formula & space group & case & method & remark & result \\
\hline
orthorhombic Ga₂Al₂As₂O₉ & Pbam & As vacancy (VAs), at the defect's most favorable μ limit & r2SCAN with HSE06 band edges & further charges may be stable & defect formation energy at mid-gap 3.10 eV \\
MgBe2Te3 & Cc & interstitial H & DD-RSH-CAM & - & (+1/−1) transition level above the valence band 1.14 eV; (+1/−1) transition level below the conduction band 1.95 eV \\
ilmenite-type ZnSnO₃ & - & N substituting for O (NO) & HSE06 & further charges may be stable & (+3/+2) triple donor level above the valence band 0.93 eV; (+3/+2) triple donor level below the conduction band 2.42 eV; (+2/0) transition level above the valence band 0.98 eV; (+2/0) transition level below the conduction band 2.37 eV; (0/−1) acceptor level above the valence band 2.18 eV; (0/−1) acceptor level below the conduction band 1.18 eV \\
Ti3Ni4Sb4 & I-42m & (001) surface, ending in TiSb2 over 2 Ni, from the bulk band edges & HSE06 & - & E_vac − E_VBM 5.04 eV \\